First-principles data

amorphous indium gallium zinc oxide with an atomic ratio of In:Ga:Zn = 3:2:1, O atom (bonded to 1 In, 1 Ga and 1 Zn; 2.86 Å from the defect) at an O vacancy (charge 0; the missing O was bonded to 3 In; nearest metals In at 1.7 Å, In at 2.0 Å, In at 2.3 Å, Ga at 3.0 Å and Ga at 3.5 Å) | HSE06 on r2SCAN geometries (remark: such values missed their lab check; a learned potential made the glass) | ¹⁷O quadrupole coupling constant (C_Q): 3.35 MHz
amorphous ternary oxide containing gallium and zinc in a mole ratio of 1 to 2, O atom (bonded to 1 Ga and 3 Zn at 1.89 to 2.11 Å), defect-free, melt-quenched sample 6 | r²SCAN (remark: such values missed their lab check; a learned potential made the glass) | ¹⁷O quadrupole coupling constant (C_Q): -2.33 MHz | η (EFG): 0.38
amorphous ternary oxide containing gallium and zinc in a mole ratio of 5 to 1, O atom (bonded to 3 Ga; 3.91 Å from the defect) at interstitial H (charge +1; as a hydroxyl; nearest metals Ga at 2.4 Å, Ga at 2.5 Å, Ga at 2.5 Å, Zn at 3.0 Å and Ga at 3.1 Å) | r²SCAN (remark: such values missed their lab check; a learned potential made the glass) | ¹⁷O quadrupole coupling constant (C_Q): 4.35 MHz | η (EFG): 0.89
amorphous indium gallium zinc oxide with an atomic ratio of In:Ga:Zn = 2:1:3, O atom (bonded to 1 In and 2 Zn; to 1 In and 3 Zn without the defect; 3.12 Å from the defect) at an O vacancy holding one H (charge -1; as H on metal; the missing O was bonded to 2 In and 2 Zn; nearest metals In at 1.4 Å, In at 2.3 Å, Zn at 2.4 Å, Zn at 3.1 Å and Zn at 3.1 Å) | r²SCAN (remark: such values missed their lab check; a learned potential made the glass; it may ionize in a larger cell; metals trap two of the electrons, and in HSE06 such forms are almost never as stable as charge +1) | ¹⁷O quadrupole coupling constant (C_Q): 4.81 MHz | η (EFG): 0.39
amorphous ternary oxide containing gallium and zinc in a mole ratio of 2 to 1, O atom (bonded to 2 Ga and 1 Zn at 1.83 to 2.11 Å), defect-free, melt-quenched sample 7 | r²SCAN (remark: such values missed their lab check; a learned potential made the glass) | ¹⁷O quadrupole coupling constant (C_Q): -5.54 MHz | η (EFG): 0.89
amorphous ternary oxide containing gallium and zinc in a mole ratio of 1 to 5, O atom (bonded to 3 Ga; 2.74 Å from the defect) at an O vacancy holding two H (charge 0; as two H on metals; the missing O was bonded to 2 Ga and 1 Zn; nearest metals Ga at 1.8 Å, Zn at 2.0 Å, Ga at 2.8 Å, Zn at 3.2 Å and Zn at 3.3 Å) | HSE06 on r2SCAN geometries (remark: such values missed their lab check; a learned potential made the glass; includes a lasting rearrangement of the glass) | ¹⁷O quadrupole coupling constant (C_Q): 5.23 MHz
amorphous In-Ga-Zn oxide (In:Ga:Zn = 1:4:1), O atom (of a hydroxyl; neighbours Ga at 1.85 Å (which has 4 O), Ga at 2.10 Å (5 O), In at 2.37 Å (5 O); H at 1.014 Å; 1.01 Å from the defect) at interstitial H (charge -1; as a hydroxyl; nearest metals Ga at 2.2 Å, Ga at 2.7 Å, Ga at 2.7 Å, Ga at 2.8 Å and In at 3.0 Å) | HSE06 on r2SCAN geometries (remark: such values missed their lab check; a learned potential made the glass; metals trap two of the electrons, and in HSE06 such forms are almost never as stable as charge +1; includes a lasting rearrangement of the glass) | ¹⁷O quadrupole coupling constant (C_Q): 4.89 MHz | η (EFG): 0.55
amorphous indium gallium zinc oxide with an atomic ratio of In:Ga:Zn = 2:1:2, O atom (bonded to 3 In; 3.69 Å from the defect) at interstitial H (charge +1; as a hydroxyl; nearest metals In at 2.6 Å, Zn at 2.7 Å, In at 2.7 Å, Ga at 2.7 Å and In at 3.0 Å) | HSE06 on r2SCAN geometries (remark: such values missed their lab check; a learned potential made the glass) | ¹⁷O quadrupole coupling constant (C_Q): 4.65 MHz
amorphous indium gallium zinc oxide with an atomic ratio of In:Ga:Zn = 3:1:1, O atom (bonded to 3 In and 1 Zn; 3.55 Å from the defect) at an O vacancy (charge +2; the missing O was bonded to 4 In; nearest metals In at 2.2 Å, In at 2.4 Å, In at 2.5 Å, In at 2.8 Å and Zn at 3.3 Å) | LAK on r2SCAN geometries (remark: such values missed their lab check; a learned potential made the glass; includes a lasting rearrangement of the glass) | ¹⁷O quadrupole coupling constant (C_Q): 3.07 MHz
amorphous ternary oxide containing indium and gallium in a mole ratio of 2 to 1, O atom (bonded to 3 Ga; 2.92 Å from the defect) at an O vacancy holding one H (charge -1; as H on metal; the missing O was bonded to 2 In and 2 Ga; nearest metals In at 1.9 Å, Ga at 1.9 Å, Ga at 2.1 Å, In at 2.6 Å and Ga at 3.5 Å) | HSE06 on r2SCAN geometries (remark: such values missed their lab check; a learned potential made the glass; metals trap two of the electrons, and in HSE06 such forms are almost never as stable as charge +1) | ¹⁷O quadrupole coupling constant (C_Q): 7.24 MHz
amorphous ternary oxide containing gallium and zinc in a mole ratio of 1 to 1, O atom (bonded to 3 Ga and 1 Zn; to 2 Ga and 1 Zn without the defect; 3.86 Å from the defect) at interstitial H (charge +1; as a hydroxyl; nearest metals Ga at 2.4 Å, Ga at 2.4 Å, Zn at 2.5 Å, Zn at 2.6 Å and Zn at 2.9 Å) | LAK on r2SCAN geometries (remark: such values missed their lab check; a learned potential made the glass) | ¹⁷O quadrupole coupling constant (C_Q): 3.10 MHz
amorphous In-Ga-Zn oxide (In:Ga:Zn = 5:1:3), O atom (of a hydroxyl; neighbours Zn at 2.15 Å (which has 4 O), In at 2.22 Å (6 O), Zn at 2.33 Å (5 O); H at 0.968 Å; 0.97 Å from the defect) at interstitial H (charge -1; as a hydroxyl; nearest metals Zn at 2.5 Å, Zn at 2.8 Å, In at 2.8 Å, In at 2.8 Å and Zn at 2.8 Å) | r²SCAN (remark: such values missed their lab check; a learned potential made the glass; it may ionize in a larger cell; metals trap two of the electrons, and in HSE06 such forms are almost never as stable as charge +1; includes a lasting rearrangement of the glass) | ¹⁷O quadrupole coupling constant (C_Q): -7.12 MHz | η (EFG): 0.04